When Zn2Hg4Se5Te (P3m1) (+2% biaxial strain in the (10-10) plane) is calculated with r²SCAN+SOC, the volume per atom is 28.5 A^3/atom. When monoclinic ordered Si0.25Sn0.75O2 (C2/m, #12) is calculated with PET-OMAD-S (machine-learned potential), the Voigt–Reuss–Hill shear modulus is 104.3 GPa, the VRH-averaged elastic modulus E is 267.1 GPa, the ν_VRH is 0.280, the v_L (polycrystal) is 7.266 km s⁻¹, the S-wave velocity of the polycrystalline material is 4.018 km s⁻¹ and the θ_D from the mean sound velocity is 599.9 K. When trigonal BaAlP2O8 (P-3m1, #164) is calculated with HSE06, the calculated band gap is 0.00 eV. We ran optB88-vdW on SnGe5SiC (Pm) (remark: doubtful: it includes the strain energy of another functional's geometry) and found that its E_f is 0.28 eV atom⁻¹.